Simulation summary

Calculations on CsGdS4Sn [No. 4] with r2SCAN+rVV10 yield a bulk elastic modulus of 25 GPa.
Calculations on CuNi3O4 [No. 221] with r2SCAN+U yield a formation energy of -1.09 eV/atom.
With HSE, we obtain for BaThI6 [P-31c] a calculated minimum direct band gap of 4.19 eV.
With r2SCAN+U, we obtain for CaClMnO2 [No. 12] a magnetization M of 0.00 μB/atom.
Calculations on O2Sc2Se [No. 194] with r2SCAN+rVV10 yield a magnetization M of 0.00 μB/atom.
With GGA-PBE, we obtain for Re2MnB2 [P4/mbm] a magnetization M of 0.00 μB/atom.
With r²SCAN, we obtain for MgP4Si2Zn [No. 17] a ρ of 2.82 g/cm3, an energy above the lowest-energy combination of other phases of 17 meV atom⁻¹ and a cohesion energy of 3.71 eV/atom.
Calculations on NiRuF6 [R-3] with r2SCAN+rVV10 yield a V/N of 11.6 Å^3/atom.
Calculations on Cl4CuK2 [No. 139] with r²SCAN yield a V/N of 29.2 Å^3/atom.
Calculations on anti-Ruddlesden–Popper As2Ca4O (without spin polarization) with r²SCAN yield a bulk elastic modulus of 62 GPa.
Calculations on CsNaCd2S3 [R3m] with HSE yield a calculated minimum direct band gap of 2.14 eV, a ρ of 4.11 g/cm3 and an energy above the lowest-energy combination of other phases of 63 meV atom⁻¹.
Calculations on CoNaO4P [No. 7] with GGA-PBE yield a ρ of 2.90 g/cm3, an energy above the lowest-energy combination of other phases of 12 meV atom⁻¹ and a cohesion energy of 4.97 eV/atom.
Calculations on rutile GeO2 [P42/mnm] with r2SCAN, from the elastic constants yield a polycrystalline longitudinal sound velocity of 8.50 km/s, a polycrystalline shear wave velocity v_s of 4.89 km/s and a Debye temperature (T_D) derived from the elastic tensor of 755 K. Measurements on it find a longitudinal speed of sound of 8.56 km/s (rutile, 298 K), a transverse speed of sound of 4.9 km/s (rutile, 298 K) and a Debye temperature of 870 K (tetragonal).
With DD-r2SCANH with spin-orbit coupling, we obtain for AuLaO3 [No. 57] a DD-r²SCANH E_g(min. direct) − E_g(fundamental) of 0.00 eV.
With HSE, we obtain for CuLi3S2 [No. 72] a calculated energy band gap of 3.06 eV.
Calculations on IIrTe [No. 12] with r2SCAN+D4 yield a formation energy of -0.22 eV/atom.
Calculations on GaIrI6 [F222] with HSE yield a calculated minimum direct band gap of 1.63 eV.
With r²SCAN, we obtain for O5SSi [No. 24] a V/N of 16.9 Å^3/atom.
Calculations on CaCl4Cr [No. 140] with r2SCAN+U+rVV10 yield a formation energy of -2.01 eV/atom.
With r²SCAN, we obtain for CuGa2Rh3 [No. 164] a magnetization M of 0.00 μB/atom.
Calculations on BaF6Te [No. 166] with r2SCAN+rVV10 yield a magnetization M of 0.00 μB/atom.
Calculations on O6Pb2TeZn [No. 148] with r²SCAN yield a formation energy of -1.30 eV/atom.
Calculations on CuNa2RbS2 [No. 139] with HSE yield a calculated energy band gap of 3.07 eV.
Calculations on AgCl4Cs2 [No. 139] with HSEsol yield a ρ of 3.85 g/cm3 and an energy above the lowest-energy combination of other phases of 21 meV atom⁻¹.